Computed values

TiNbAs (space group P4/nmm)
functional: HSE06
compression modulus: 169 GPa

TiNbCo5Pt (space group Pmm2)
functional: PBEsol
compression modulus: 257 GPa

Al2STe2 (space group Imm2)
functional: PET-OMAD-S (machine-learned potential)
compression modulus: 25 GPa

Cs2KAsF6 (space group Fm-3m)
functional: r²SCAN
compression modulus: 38 GPa